Calculated properties

Within PBE0-D3(BJ), the gas-phase reaction CaF2 → CaF + F is found to have a d_reactant(Ca-F), leaving ligand of 1.987 Å, a total Mayer-Wiberg bond order to the leaving ligand of 0.29, a relaxed bond stiffness (inverse compliance) of the bond being cleaved of 225 N/m, a q_Bader(LG), reactant (LG = leaving group) of -0.83 e and an electronic dissociation energy to unrelaxed fragments of 572 kJ/mol.